B20 ReSi(001) surface, film thickness 7.1 Å by r2SCAN+rVV10 → electron work function 4.67 eV
IrNi2Cu(110) surface in Pmmm, film thickness 8.5 Å by LDA (remark: doubtful) → electron work function 5.50 eV
CoTe2(010) surface in Pnnm, film thickness 12.4 Å by r²SCAN → electron work function 4.84 eV
Ta2NbN3 in P-62c, (10-10) surface, 4.5 Å film by GGA-PBE → electron work function 4.36 eV
TaC, (001)-cut slab, ≈11-Å-thick layer by GGA-PBEsol → electron work function 3.70 eV
1T-TiSe2 in P-3m1, free-standing 2D crystal, thickness of 5 layers by LDA → electron work function 5.47 eV
CoPd, (100)-cut slab, slab thickness ca. 8 Å, Miller indices {110} in the underlying cubic lattice, Ir substitution at the outermost Pd positions by r²SCAN → electron work function 4.53 eV
BiSbSe2Te, Pb-for-Sb substitution in a sheet, 1 of 7 replaced by revPBE+D3(BJ) (remark: doubtful) → electron work function 5.03 eV